Computed values

Within r2SCAN meta-GGA, InHf2C MAX phase is found to have an enthalpy of formation of -0.82 eV/atom.

Within r2SCAN meta-GGA, elpasolite Cs2KInF6 (Fm-3m) is found to have an enthalpy of formation of -3.02 eV/atom.

Within r²SCAN+rVV10, β-CdC2O4 is found to have an enthalpy of formation of -1.31 eV/atom.

Within r2SCAN meta-GGA, Sr3CaTi4O12 (C2) is found to have an enthalpy of formation of -3.44 eV/atom.

Within r²SCAN+rVV10, KCdZn2B2O6F (P-31c) is found to have an enthalpy of formation of -2.22 eV/atom.

Mg2Ca6N (Fm-3m) was studied in r2SCAN meta-GGA, where its enthalpy of formation equals -0.36 eV/atom.

Within optB86b-vdW, Rb2Se3 (Cmc2_1) is found to have an enthalpy of formation of -0.85 eV/atom.

Within r2SCAN meta-GGA, ScHo3O6 (R-3) is found to have an enthalpy of formation of -3.92 eV/atom.